First-principles data

formula; space group; system; theory; remark; result; experiment
rock salt Al0.67Sc0.33N with P on 2.08% of the anion sites; -; cell and ions relaxed to zero stress, single Al32Sc16PN47 SQS cell; r2SCAN+rVV10; not checked against measurements; lattice constant a 4.238 Å; -
(Be, Ge) co-doped layered hexagonal AlN with 12.5% Be and 12.5% Ge on the cation sites, layers held flat; -; cell and ions relaxed to zero stress, single Al36Be6Ge6N48 SQS cell; PBEsol; not checked against measurements; "lattice constant a 3.248 Å; unit-cell dimension along the c axis 4.245 Å"; -
(100)-oriented anatase TiO2/SiO2 superlattice; -; 2/2 SL, fully relaxed, P2/m, a, b, c as in undistorted anatase; LDA; not checked against measurements; "a 3.508 Å; unit cell parameter b 3.594 Å; length of lattice vector c 9.802 Å; formula-unit volume 30.87 Å^3; largest departure of a unit-cell angle from 90° 2.2 °"; -
layered hexagonal (held flat) AlN with As on 2.08% of the anion sites; -; stress-free, Al48N47As cell; r2SCAN+rVV10; not checked against measurements; "lattice constant a 3.306 Å; unit-cell dimension along the c axis 4.187 Å"; -
ZB Al0.75Sc0.25N containing 4.17% magnesium and 4.17% hafnium (cation basis); -; cell and ions relaxed to zero stress, single Al32Sc12Hf2Mg2N48 SQS cell; LDA; not checked against measurements; lattice constant a 4.493 Å; -
(Zn, Zr) co-doped layered hexagonal Al0.75Sc0.25N with 4.17% Zn and 4.17% Zr on the cation sites, layers held flat; -; cell and ions relaxed to zero stress, single Al32Sc12Zr2Zn2N48 SQS cell; PBEsol; not checked against measurements; "lattice constant a 3.425 Å; unit-cell dimension along the c axis 4.290 Å"; -
anion-site S-doped (8.33%) layered hexagonal ZnO, constrained flat; -; Zn48O44S4 periodic cell, no epitaxial constraint, relaxed lattice; r2SCAN+rVV10; not checked against measurements; "lattice constant a 3.445 Å; unit-cell dimension along the c axis 4.598 Å"; -
HfO2:Mg (Pca2₁, 6.25% cation-site substitution, 3.12% of O sites vacant for charge balance); -; (111) film, -2% biaxial strain, one Hf30Mg2O62 SQS; r2SCAN+rVV10; not checked against measurements; "lattice constant a 5.172 Å; b-axis lattice parameter 4.994 Å; unit-cell dimension along the c axis 5.019 Å"; -
Ni2Al3; P-3m1; D513 structure; PBEsol; -; "a 4.004 Å; length of lattice vector c 4.864 Å"; a = 4.03, c = 4.89 Å (D5_13)